First-principles data

Calculations on a neutral missing scandium atom (VSc) in ScTiCu4Al2 in P4/mmm, No. 123 (simulation box of 32 atoms) with LDA (VWN) yield a N(E) within ~0.4 eV of EF of 0.432 states/eV per atom. With vdW-DF3-opt1, we obtain for substitutional silicon on the palladium site (Si_Pd) in A15 V3Pd (25% Si-doped) a N(E) within ~0.4 eV of EF of 1.003 states/eV per atom. Calculations on lithium at a substitutional site (LiW) (12-fold site) in beta-wolfram (1 of 32 replaced) with DFT-PBEsol yield a N(E) within ~0.4 eV of EF of 0.472 states/eV per atom. Calculations on a neutral missing oxygen atom (VO) in YCu6O8 in Fm-3m, No. 225 (simulation box of 60 atoms) with DFT-PBEsol yield a N(E) within ~0.4 eV of EF of 0.467 states/eV per atom. With TASK, we obtain for YTaN2 in Pnma, No. 62 a N(E) within ~0.4 eV of EF of 0.148 states/eV per atom. With DFT-r2SCAN, we obtain for Zr3Hf3GeSi2 in P-62m, No. 189 a N(E) within ~0.4 eV of EF of 0.556 states/eV per atom. Calculations on Pt5SSe5Te4 in P3m1, No. 156 with r2SCAN-L yield a N(E) within ~0.4 eV of EF of 0.319 states/eV per atom. Calculations on As substituting for Ge in Hf2Ti2GeSi7 in C2 (1 in 4) with DFT-HSE06 yield a N(E) within ~0.4 eV of EF of 0.249 states/eV per atom.